Simulation summary

DFT (r2SCAN) gives Zr3Co3Ge3H2 (space group P-62m, #189) a volume of 12.9 Å³ per atom.
DFT (r2SCAN) gives CaGe(PO4)2 (space group C2/m) an electron mass (along b) of 0.50 m_e, an electron mass (at 14° from [10−1]) of 0.95 m_e and an electron mass (at 20° from [101]) of 1.1 m_e.